Crystal; System; Functional; Remark; Sublimation enthalpy at 298 K [kJ/mol]
sublimation Ga2(C7H17N2O)2(Me)4(s) → Ga2(C7H17N2O)2(Me)4(g) (C7H17N2O has SMILES CN(C)CC([O-])CN(C)C); molecular crystal, space group P-1, Z = 1 per primitive cell, hypothetical packing taken from the In analogue, ordered model of a disordered crystal; PBE0-D4//rev-vdW-DF2; the same calculation in rev-vdW-DF2 missed its lab check on differences between like compounds; 114.4
solid Ir(cod)(C5H5); molecular solid, P21/c, 4 f.u. per primitive cell, assumed isostructural with the cobalt analogue; r²SCAN+rVV10//rev-vdW-DF2; the same calculation in rev-vdW-DF2 missed its lab check on differences between like compounds; 105.5
solid Zr(C13H14)(OMe)(Me) (C13H14 has SMILES CC(C)(c1ccc[cH-]1)c1ccc[cH-]1); molecular solid, P21/c, 4 f.u. per primitive cell; r²SCAN-D4//rev-vdW-DF2; the same calculation in rev-vdW-DF2 missed its lab check on differences between like compounds; 92.2
solid Nd(C12H22NO2)3 (C12H22NO2 has SMILES CCC(C=C([O-])C(C)(C)C)=NCCOC); molecular solid, P-1, 2 f.u. per primitive cell; PBE0-D4//rev-vdW-DF2; the same calculation in rev-vdW-DF2 missed its lab check on differences between like compounds; 147.0
sublimation 1/2 Mg2(thd)2(dmamp)2(s) → MgC17H33NO3(g); molecular solid, space group: P-1, formula units per primitive cell: 1; r²SCAN+rVV10//rev-vdW-DF2; the same calculation in rev-vdW-DF2 missed its lab check on differences between like compounds; 214.1
solid Pt(C8H8F6NO2)2 (C8H8F6NO2 has SMILES COCCN=C(C=C([O-])C(F)(F)F)C(F)(F)F); hypothetical molecular solid isotypic with the palladium analogue, ordered approximant of a disordered crystal, P-1, Z(primitive) = 2; rev-vdW-DF2; "this method missed its lab check on differences between like compounds; this functional's sublimation energies depend on the pseudopotentials"; 137.1
sublimation 1/2 Hf2(C6H15NSi)2(NMe2)4(s) → HfC10H27N3Si(g) (C6H15NSi has SMILES CC(C)(C)[Si](C)(C)[N-2]); molecular solid, P21/c, 2 f.u. per primitive cell; r²SCAN-D4//rev-vdW-DF2; the same calculation in rev-vdW-DF2 missed its lab check on differences between like compounds; 344.3
solid In(tBu)3; molecular crystal, space group P21/c, 4 formula units per primitive cell; rev-vdW-DF2; "this method missed its lab check on differences between like compounds; this functional's sublimation energies depend on the pseudopotentials"; 90.2